Ca6GaAl [I4/mmm] by r2SCAN meta-GGA → unscreened plasma energy of free electrons 4.10 eV, least unscreened plasma energy over polarisations 3.86 eV, lowest plasmon 10.13 eV, plasmonic quality −ε1/ε2 at 633 nm 1.6, sunlight absorbed by an opaque piece 30 %, daylight through a 10 nm film 58 %
tetragonal Mg$_4$AgZn [I422, #97] by r2SCAN meta-GGA → unscreened plasma energy of free electrons 6.74 eV, least unscreened plasma energy over polarisations 6.38 eV, lowest plasmon 10.45 eV, plasmonic quality −ε1/ε2 at 633 nm 2.5, sunlight absorbed by an opaque piece 15 %, daylight through a 10 nm film 25 %
orthorhombic SmFeB$_4$ [Pbam, #55] by r2SCAN meta-GGA → unscreened plasma energy of free electrons 2.24 eV, least unscreened plasma energy over polarisations 1.95 eV, lowest plasmon 18.61 eV, sunlight absorbed by an opaque piece 52 %, daylight through a 10 nm film 31 %, width of hyperbolic range 0.00 eV
hexagonal Ca$_3$CuIn$_3$Ge$_2$ [P$\bar{6}$2m, #189] by r2SCAN meta-GGA → unscreened plasma energy of free electrons 3.21 eV, least unscreened plasma energy over polarisations 3.01 eV, lowest plasmon 12.58 eV, sunlight absorbed by an opaque piece 43 %, daylight through a 10 nm film 17 %, width of hyperbolic range 0.00 eV
monoclinic YIr$_6$B$_5$ [C2/m, #12] by r2SCAN meta-GGA → unscreened plasma energy of free electrons 3.86 eV, least unscreened plasma energy over polarisations 2.59 eV, lowest plasmon 23.41 eV, sunlight absorbed by an opaque piece 48 %, daylight through a 10 nm film 22 %, width of hyperbolic range 0.00 eV
hexagonal VFeB$_4$ [P6/mmm, #191] by r2SCAN meta-GGA → unscreened plasma energy of free electrons 1.73 eV, plasmonic quality −ε1/ε2 at 633 nm 0.17, sunlight absorbed by an opaque piece 40 %, daylight through a 10 nm film 20 %, mean interband ε2 from 800 to 2500 nm 49
rhombohedral Pd$_6$Al [R$\bar{3}$m, #166] by r2SCAN meta-GGA → unscreened plasma energy of free electrons 4.28 eV, least unscreened plasma energy over polarisations 4.11 eV, plasmonic quality −ε1/ε2 at 633 nm 0.53, sunlight absorbed by an opaque piece 32 %, daylight through a 10 nm film 27 %, width of hyperbolic range 0.00 eV
hexagonal YZnSi [P6$_3$/mmc, #194] by r2SCAN meta-GGA → unscreened plasma energy of free electrons 4.36 eV, least unscreened plasma energy over polarisations 3.87 eV, lowest plasmon 14.90 eV, sunlight absorbed by an opaque piece 53 %, daylight through a 10 nm film 25 %, width of hyperbolic range 0.00 eV
rhombohedral ordered Zr$_{0.25}$Ti$_{0.75}$Sb [R3, #146] by r2SCAN meta-GGA → unscreened plasma energy of free electrons 3.40 eV, lowest plasmon 17.51 eV, sunlight absorbed by an opaque piece 50 %, daylight through a 10 nm film 27 %, width of hyperbolic range 0.00 eV, mean interband ε2 from 800 to 2500 nm 24
tetragonal Ti$_2$CrNi$_9$ [P4/mmm, #123] by r2SCAN meta-GGA → unscreened plasma energy of free electrons 2.65 eV, least unscreened plasma energy over polarisations 2.08 eV, lowest plasmon 10.96 eV, sunlight absorbed by an opaque piece 36 %, daylight through a 10 nm film 10 %, width of hyperbolic range 0.00 eV
monoclinic Ru$_2$Rh$_3$ [C2/m, #12] by r2SCAN meta-GGA → unscreened plasma energy of free electrons 7.71 eV, least unscreened plasma energy over polarisations 7.48 eV, lowest plasmon 9.54 eV, plasmonic quality −ε1/ε2 at 633 nm 0.84, sunlight absorbed by an opaque piece 18 %, daylight through a 10 nm film 7 %
YZr2Zn [Immm] by r2SCAN meta-GGA → unscreened plasma energy of free electrons 3.59 eV, least unscreened plasma energy over polarisations 2.81 eV, lowest plasmon 14.71 eV, plasmonic quality −ε1/ε2 at 633 nm 0.02, sunlight absorbed by an opaque piece 41 %, daylight through a 10 nm film 21 %